{"formula": "monoclinic ordered Mg1.5Zn0.5SiO4", "sg": "Cm, #8", "xc": "GGA-PBEsol", "remark": "doubtful: the cell and its end members may not have kept one structure", "enthalpy of mixing ΔH_mix from the Cmc21 end members Mg2SiO4 and Zn2SiO4 [meV/atom]": 1.612}